Simulation summary

We ran DFT-r2SCAN on ordered W0.5Mo0.5(010) [Cmme, No. 67] (slab thickness = 6.7 Å) and found that its vacuum work function is 4.81 eV.
When Pd2Al(100) [Pnma, No. 62] (slab thickness = 10.8 Å) is calculated with DFT-r2SCAN, the vacuum work function is 4.28 eV.
We ran HSEsol on Ti2Ta(10-11) [P6/mmm, No. 191] (slab thickness = 11.3 Å) (remark: doubtful: a label or description may not fit the structure that was computed) and found that its vacuum work function is 4.57 eV.
We ran DFT-PBEsol on Ba2Sr2P2O(100) [I4/mmm, No. 139] (slab thickness = 12.1 Å) and found that its vacuum work function is 2.46 eV.
When ZrTi4Ir(010) [C2/m, No. 12] (slab thickness = 9.0 Å) is calculated with r2SCAN+SOC, the vacuum work function is 4.16 eV.
We ran DFT-PBEsol on NaCoF3(110) [Cmcm, No. 63] (slab thickness = 5.7 Å) and found that its vacuum work function is 4.03 eV.
When V3Mo2Cr4(10-10) [P-3m1, No. 164] (slab thickness = 14.4 Å) is calculated with DFT-HSE06, the vacuum work function is 4.00 eV.
We ran DFT-PBEsol on a film, in (10-10) orientation, of TiCoGe (roughly 10 angstroms thick, using the ordered phase's crystallographic axes, outermost cobalt atoms replaced by palladium) and found that its vacuum work function is 4.84 eV.
We ran DFT-PBEsol on the (100) surface of SrHfPt [P4/nmm] (11.7 Å film) and found that its vacuum work function is 3.18 eV.
We ran DFT-r2SCAN on a (110) film of SnAs (about 12 Å thick, with Ge for the outermost Sn) and found that its vacuum work function is 4.94 eV.
When a film, in (110) orientation, of Sc2NiGa (with a thickness of about 9 Å, orientation given in the ordered crystal's own axes) is calculated with v2-sregTM, the vacuum work function is 3.82 eV.
We ran DFT-HSE06 on TiTaAl4(010) [Cmcm, No. 63] (slab thickness = 18.2 Å) and found that its vacuum work function is 4.12 eV.